DFT results

## ScPdZnIn in F-43m
r2SCAN results
elastic constant C11: 122 GPa
elastic constant C12: 101 GPa
elastic constant C44: 63.9 GPa

## orthorhombic LaGaAl2 in Cmcm
r2SCAN results
elastic constant C11: 94.9 GPa
elastic constant C12: 50.3 GPa
elastic constant C13: 38.6 GPa
elastic constant C22: 108 GPa
elastic constant C23: 35.6 GPa
elastic constant C33: 154 GPa

## monoclinic Pd2CrSe6 in C2/m
r²SCAN+rVV10 results
remark: elastically unstable
elastic constant C11: 54.1 GPa
elastic constant C12: 42.5 GPa
elastic constant C13: 32.2 GPa
elastic constant C22: 108 GPa
elastic constant C23: 43.8 GPa
elastic constant C33: 94.2 GPa

## CuAsOSe in P21
r2SCAN results
elastic constant C44: 14.5 GPa
elastic constant C55: 25.0 GPa
elastic constant C66: 13.8 GPa
elastic constant C15: 2.0 GPa
elastic constant C25: -0.3 GPa
elastic constant C35: 15.1 GPa

## orthorhombic YbPdSb in Pnma
r2SCAN results
elastic constant C11: 119 GPa
elastic constant C12: 45.1 GPa
elastic constant C13: 53.5 GPa
elastic constant C22: 156 GPa
elastic constant C23: 89.6 GPa
elastic constant C33: 150 GPa

## monoclinic PbTiO3 in P2/c
r2SCAN results
elastic constant C44: 19.2 GPa
elastic constant C55: 37.1 GPa
elastic constant C66: 29.1 GPa
elastic constant C15: 15.8 GPa
elastic constant C25: -2.3 GPa
elastic constant C35: 27.9 GPa

## monoclinic RbHgF5 in C2/m
r2SCAN results
elastic constant C11: 27.8 GPa
elastic constant C12: 15.9 GPa
elastic constant C13: 13.2 GPa
elastic constant C22: 40.5 GPa
elastic constant C23: 15.0 GPa
elastic constant C33: 34.6 GPa

## Ba3PdPt in C2/m
r2SCAN results
elastic constant C44: 6.9 GPa
elastic constant C55: 9.5 GPa
elastic constant C66: 13.3 GPa
elastic constant C15: 0.8 GPa
elastic constant C25: -1.6 GPa
elastic constant C35: -3.1 GPa

## orthorhombic CaAuZn in Pnma
r2SCAN results
elastic constant C11: 82.0 GPa
elastic constant C12: 49.9 GPa
elastic constant C13: 48.7 GPa
elastic constant C22: 95.4 GPa
elastic constant C23: 76.2 GPa
elastic constant C33: 89.6 GPa

## C9H10N4O4 in P-1
r²SCAN+rVV10 results
elastic constant C24: -0.2 GPa
elastic constant C25: 2.7 GPa
elastic constant C26: -0.6 GPa
elastic constant C34: 6.3 GPa
elastic constant C35: 8.5 GPa
elastic constant C36: 5.3 GPa

## Gd2TiO5 in P21/c
r2SCAN results
elastic constant C11: 175 GPa
elastic constant C12: 126 GPa
elastic constant C13: 47.4 GPa
elastic constant C22: 251 GPa
elastic constant C23: 81.6 GPa
elastic constant C33: 160 GPa

## triclinic ZnV2O2F8 in P-1
r²SCAN+rVV10 results
elastic constant C11: 46.9 GPa
elastic constant C12: 19.6 GPa
elastic constant C13: 3.2 GPa
elastic constant C22: 80.8 GPa
elastic constant C23: 11.5 GPa
elastic constant C33: 25.4 GPa

## monoclinic (O2)Mn2F9 in C2/c
r²SCAN+U+rVV10 results
elastic constant C44: 26.2 GPa
elastic constant C55: 13.9 GPa
elastic constant C66: 15.0 GPa
elastic constant C15: -6.8 GPa
elastic constant C25: -1.4 GPa
elastic constant C35: -6.9 GPa

## Co6NiPt in C2/m
r2SCAN results
elastic constant C46: -4.0 GPa

## tetragonal BaHg2O2Cl2 in P4/mbm
r2SCAN results
elastic constant C11: 56.7 GPa
elastic constant C12: 50.3 GPa
elastic constant C13: 39.9 GPa
elastic constant C33: 64.3 GPa
elastic constant C44: 23.9 GPa
elastic constant C66: 24.6 GPa

## rhombohedral Mg2Ni3Ge in R-3m
r2SCAN results
elastic constant C11: 230 GPa
elastic constant C12: 68.5 GPa
elastic constant C13: 80.7 GPa
elastic constant C33: 272 GPa
elastic constant C44: 65.2 GPa
elastic constant C14: 13.3 GPa

## Ag9Ge2O8I in C2/m
r2SCAN results
elastic constant C46: -4.6 GPa

## tetragonal Ti5S4 in I4/m
r2SCAN results
elastic constant C16: 3.9 GPa

## triclinic MgV5O12 in P1
r²SCAN+U results
elastic constant C45: -3.5 GPa
elastic constant C46: -2.4 GPa
elastic constant C56: -0.9 GPa

## monoclinic KOH in P21/c
r2SCAN results
elastic constant C46: -1.8 GPa

## ThAsTe in P4/nmm
r²SCAN+rVV10 results
elastic constant C11: 127 GPa
elastic constant C12: 57.5 GPa
elastic constant C13: 61.1 GPa
elastic constant C33: 120 GPa
elastic constant C44: 45.4 GPa
elastic constant C66: 41.1 GPa

## Pt2B in Pnnm
r2SCAN results
elastic constant C11: 286 GPa
elastic constant C12: 226 GPa
elastic constant C13: 210 GPa
elastic constant C22: 300 GPa
elastic constant C23: 184 GPa
elastic constant C33: 341 GPa

## cubic MnAlCr4S8 in F-43m
r2SCAN results
elastic constant C11: 128 GPa
elastic constant C12: 67.5 GPa
elastic constant C44: 47.0 GPa

## Ba8PdO2 in C2/m
r²SCAN+rVV10 results
elastic constant C44: 7.5 GPa
elastic constant C55: 5.7 GPa
elastic constant C66: 8.4 GPa
elastic constant C15: -0.6 GPa
elastic constant C25: -0.4 GPa
elastic constant C35: 2.0 GPa